{"compound": "TiIrGe", "space_group": "P-6m2", "method": "MACE-MPA-0 (machine-learned potential)", "Voigt–Reuss–Hill shear modulus [GPa]": 67.04, "VRH-averaged elastic modulus E [GPa]": 180.9, "relative energy E_rel (reference: Pnma structure) [meV per atom]": 9.79, "Voigt-Reuss-Hill Poisson ratio ν_VRH": 0.349, "polycrystalline longitudinal sound velocity [km/s]": 5.028, "S-wave velocity of the polycrystalline material [km/s]": 2.421}